First-principles data

DFT (r2SCAN) predicts that CoPdNiSi6 (P3m1, No. 156) (remark: doubtful) has an average DOS within approximately ±0.4 eV of the Fermi level of 0.177 states/eV per atom.
DFT (r2SCAN) predicts that Ga substituting for Al (next to 10 Al and 2 Ni) in NiAl3 (Pmmm) (1 in 24) has an average DOS within approximately ±0.4 eV of the Fermi level of 0.355 states/eV per atom.
DFT (r2SCAN) gives a neutral vacancy on the rhodium sublattice in Nb2RhAl3 (P6_3/mmc, No. 194) (36-atom cell) an average DOS within approximately ±0.4 eV of the Fermi level of 0.590 states/eV per atom.
DFT (r2SCAN) gives Mg12InSn3 (P4/mmm, No. 123) an average DOS within approximately ±0.4 eV of the Fermi level of 0.322 states/eV per atom.
DFT (r2SCAN) predicts that a gallium atom occupying an aluminum lattice site (site 4 of 4) in Ag3Al4 (R3m, No. 160) (1 in 16) (remark: doubtful) has an average DOS within approximately ±0.4 eV of the Fermi level of 0.264 states/eV per atom.
optB88-vdW gives Mg2CrFeAl2O8 (Imm2) (remark: not the ground state) an average DOS within approximately ±0.4 eV of the Fermi level of 0.356 states/eV per atom, a spin polarisation near the Fermi level of -5.51 % and a maximum local spin moment of 3.799 μB.
DFT-LDA predicts that a platinum atom occupying a nickel lattice site in Zr4NiP (P4/mcc, No. 124) (25% Pt) has an average DOS within approximately ±0.4 eV of the Fermi level of 0.934 states/eV per atom.
DFT (PBEsol) gives a neutral barium-on-calcium antisite in ordered Ba0.875Ca0.125 (Fm-3m, No. 225) (32-atom cell) an average DOS within approximately ±0.4 eV of the Fermi level of 1.669 states/eV per atom.
DFT (r2SCAN) gives the neutral vanadium self-interstitial in V2Te3 (R-3c, No. 167) (30-atom cell) an average DOS within approximately ±0.4 eV of the Fermi level of 0.692 states/eV per atom, a spin polarisation near the Fermi level of 4.30 %, a net spin magnetisation per cell of 2.157 μB and a maximum local spin moment of 2.430 μB.
DFT (r2SCAN) predicts that Pd5AgSi (P4/mmm) has an average DOS within approximately ±0.4 eV of the Fermi level of 0.467 states/eV per atom.
DFT (r2SCAN) predicts that a neutral vacancy on the platinum sublattice (site 1 of 3) in Pt5Cu (Cmmm, No. 65) (36-atom cell) has an average DOS within approximately ±0.4 eV of the Fermi level of 1.021 states/eV per atom.
vdW-DF3-opt1 gives Pt7PdGe3Si5 (Pm, No. 6) an average DOS within approximately ±0.4 eV of the Fermi level of 0.271 states/eV per atom.
hybrid DFT (HSE06) predicts that a copper atom occupying a silver lattice site in Au3Ag (Cmmm, No. 65) (1 in 8) has an average DOS within approximately ±0.4 eV of the Fermi level of 0.226 states/eV per atom.
HISS predicts that a beryllium atom occupying an iridium lattice site in D019 MoIr3 (1 in 18) has an average DOS within approximately ±0.4 eV of the Fermi level of 0.437 states/eV per atom.
DFT (r2SCAN) gives a neutral La vacancy (site 1 of 3) in La5YIn6 (C2/m) (24-atom cell) an average DOS within approximately ±0.4 eV of the Fermi level of 0.737 states/eV per atom.
DFT-LDA gives a boron atom occupying a carbon lattice site in Ge3SiC (C2/m, No. 12) (1 in 6) an average DOS within approximately ±0.4 eV of the Fermi level of 0.125 states/eV per atom.
DFT (r2SCAN) gives Pd3In (Pm-3m, No. 221) an average DOS within approximately ±0.4 eV of the Fermi level of 0.728 states/eV per atom, a VRH shear modulus G of 40.38 GPa, a VRH Young's modulus of 111.8 GPa, an elastic tensor component C11 of 185.3 GPa, an elastic tensor component C12 of 149.9 GPa and an elastic tensor component C44 of 69.37 GPa.
DFT-LDA gives a neutral iron-on-thallium antisite in Tl2Fe3S4 (C2/m, No. 12) (36-atom cell) an average DOS within approximately ±0.4 eV of the Fermi level of 1.055 states/eV per atom, a spin polarisation near the Fermi level of -14.68 %, a net spin magnetisation per cell of 32.53 μB and a maximum local spin moment of 2.843 μB.
mBEEF gives Hf3Ni4As4 (P1, No. 1) an average DOS within approximately ±0.4 eV of the Fermi level of 0.319 states/eV per atom.
rVV10 gives Cl substituting for Te (site 1 of 4) in TiMo3Te8 (Cm) (1 in 16) an average DOS within approximately ±0.4 eV of the Fermi level of 0.453 states/eV per atom.
DFT (PBEsol) predicts that a neutral Zn vacancy in ZrMoZn4 (F-43m) (24-atom cell) has an average DOS within approximately ±0.4 eV of the Fermi level of 0.704 states/eV per atom.
hybrid DFT (HSE06) gives LaYAgCu (P4mm, No. 99) an average DOS within approximately ±0.4 eV of the Fermi level of 0.681 states/eV per atom.
DFT (r2SCAN) predicts that a gold atom occupying a zinc lattice site in YPdZn (P31m, No. 157) (1 in 9) has an average DOS within approximately ±0.4 eV of the Fermi level of 0.615 states/eV per atom.
DFT (PBEsol) predicts that a neutral titanium-on-ruthenium antisite (site 2 of 2) in Ti3Ru2 (P4/mmm, No. 123) (40-atom cell) has an average DOS within approximately ±0.4 eV of the Fermi level of 0.709 states/eV per atom.